Simulation summary

* Li₂B₄O₇ (space group I4₁cd): PBE0 formation energy from the elements -2.53 eV atom⁻¹; vs measured: formation enthalpy -3377 kJ/mol (tetragonal)
* zincblende BP: optB86b-vdW lattice parameter a 4.545 angstrom; vs measured: a = 4.538 Å (sphalerite, 298 K, low-temperature form)
* CdCl2-type CoCl₂, on the r2SCAN+U+rVV10 structure: HSE06 (remark: on the structure from r²SCAN+U+rVV10, of the electrons alone, at long wavelengths) optical index n 1.85, optical birefringence 0.192; vs measured: refractive index 1.51 (at 630 nm)
* cubic BaF2 (space group Fm-3m): MS2 formation energy from the elements -3.90 eV atom⁻¹; vs measured: formation enthalpy -1215 kJ/mol (single crystal, 298 K)